DFT results

At the HSE06 level, TiVGeSi3 [C2] shows a density of states N(E) averaged over approximately EF ± 0.2 eV of 0.230 states/eV per atom.